Computed values

Task: estimate the PBE0 result for a carbon–indium defect pair ($\mathrm{C_{O}}$–$\mathrm{In_{Hf}}$) in monoclinic HfO$_{2}$ (P2$_{1}$/c) (remark: the host may rearrange around C_O–In_Hf(+5); the host may rearrange around C_O(+6); C_O(+6) may not be converged).
Answer: binding energy (positive if they attract) (C_O(+6) + In_Hf(-1) → C_O–In_Hf(+5)) 1.97 eV